DFT results

Crystal	System	Functional	Remark	Result
clean (100)-oriented TiN surface	reaction MoCp2H2 → MoH2(C5H5)* + C5H5* (MoCp2H2 = bis(cyclopentadienyl)dihydridomolybdenum) at a full inhibitor layer of bis(dimethylamino)dimethylsilane (bound by SiMe2(NMe2)2 → SiC4H12N* + C2H6N*; 1.1 per nm²), A = 1.78 nm², P = 10 Pa	transition-state theory on rev-vdW-DF2//r²SCAN+rVV10	not checked against measurements; with estimated vibrations	base-10 logarithm of the reverse rate coefficient in s⁻¹ at 250 °C -4.2; log10 of the reaction probability per surface collision at 250 °C -24.0
bare W(110)	reaction Ta(NMe2)5 → Ta(NMe2)4* + NMe2* (Ta(NMe2)5 = pentakis(dimethylamido)tantalum) at a full inhibitor layer of butanethiol (bound by BuSH → C4H9* + S* + ½ H2; 2.7 per nm²), less one molecule per cell,, 1.48 nm² cell, gas at 10 Pa	transition-state theory on rev-vdW-DF2//r²SCAN+rVV10	not checked against measurements; a product has no bond to the surface, and might desorb; from a constrained structure, not a true saddle; the inhibitors move aside, over an unknown barrier; with estimated vibrations	base-10 logarithm of the reverse rate coefficient in s⁻¹ at 250 °C 4.9
clean Ru(0001) surface	reaction [CH2O3S]H* + RuO4 → [CH2O3S]ORuO2(OH)* at a full inhibitor layer of methanesulfonic acid (bound by MeSO3H → CH3SO3* + ½ H2; 5.7 per nm²), A = 1.57 nm², P = 10 Pa	transition-state theory on rev-vdW-DF2//r²SCAN+rVV10	not checked against measurements; each molecule is taken to wait as the bound ion; with estimated vibrations	base-10 logarithm of the reverse rate coefficient in s⁻¹ at 250 °C -1.7; log10 of the reaction probability per surface collision at 250 °C -4.3
a-HfO₂ with a surface OH coverage of 6.7 per nm²	reaction O-H* + Hf(OtBu)4 → O-Hf(OtBu)3* + tBuOH (Hf(OtBu)4 = tetrakis(tert-butoxo)hafnium), A = 2.39 nm², P = 10 Pa	transition-state theory on r²SCAN+rVV10	this method missed its lab check on sticking probabilities; includes a surface proton's move; one patch of a glass that a learned potential made	base-10 logarithm of the reverse rate coefficient in s⁻¹ at 250 °C 11.5